bare (111)-oriented rhodium surface, surface Rh atom (bonded to 9 Rh, and to C of the adsorbate; 0.1 Å above the adsorbate-free surface's top heavy atom; one of 2 alike) beside intact adsorbed CpH, coverage 1.01 per nm² by r2SCAN+rVV10 -> smallest bond length d(Rh–Rh) 2.67 Å, longest Rh-Rh bond distance 2.75 Å, rhodium–carbon bond distance to the adsorbate 2.13 Å
monoclinic HfO2 (P2_1/c), Lu_Hf-Si_Hf associate, charge 0, spin 1/2, about C1 symmetry, nucleus: O with 3 Hf at 2.11 to 2.16 Å and 1 O at 2.12 Å, with the most spin by HSE (remark: a lower, rearranged state exists) -> ¹⁷O HFC principal value Aii (lowest in magnitude) 3.43 MHz, ¹⁷O A-tensor eigenvalue of intermediate magnitude 3.89 MHz, principal component of A(¹⁷O) with the largest absolute value -236 MHz, core correction A1c to the ¹⁷O Fermi-contact hyperfine coupling 68.3 MHz
Pd2Si (P-62m), interstitial Cd (Cd_i) diffusion by r²SCAN -> Bader charge on Cd at the saddle point 0.44 e, m_Cd at the TS 0 μB, relaxation volume ΔV_rel at the transition state 39.4 Å3, minimum Cd-Pd distance at the transition state 2.46 Å, minimum Cd-Si distance at the transition state 2.48 Å
encounter complex of NbCl5 and SiHCl preceding the gas-phase insertion that yields Nb(SiHCl2)Cl4, singlet by r2SCAN-D4//ωB97X-D3(BJ) (remark: not checked against measurements) -> ΔH_298 with respect to the isolated reactants -109.8 kJ mol⁻¹
monoclinic O2Zr, La_Zr-H_i associate, charge -2, atom: O with 2 Zr at 1.99 to 2.12 Å, 1 La at 2.29 Å and 1 O at 2.44 Å, 2.3 Å from the defect by r²SCAN -> net Bader charge on O in the ground state -1.28 e, change in O Bader charge relative to the perfect crystal 0.02 e
beta-N4Si3, C_Si-Ge_Si associate, charge +1, spin 1/2, about C1 symmetry by r2SCAN on HSE06 geometries -> net spin magnetization summed over all C sites 0.00 electrons, net spin magnetization summed over all Ge sites 0.00 electrons, net spin magnetization summed over all N sites 0.99 electrons, net spin magnetization summed over all Si sites 0.01 electrons
Al diffusion along the (10-12)[1-210] symmetric tilt grain boundary in hcp Ru by r²SCAN (remark: this method missed its lab check) -> segregation energy from the Ru lattice interior, most stable bulk site as reference (negative = stable segregation) -0.59 eV
gas-phase abstraction Cu(iPr-amd) + O → Cu(CH3CH(CH3)NC(CH3)NC(CH3)CH3) + OH, iPr-amd: N,N'-diisopropylacetamidinate by ωB97M-V//ωB97X-D3(BJ) (remark: this method missed its lab check on activation energies; the saddle lies below the separated products) -> H(TS) − H(separated reactants) at 298 K on the triplet (S = 1) surface -160.8 kJ mol⁻¹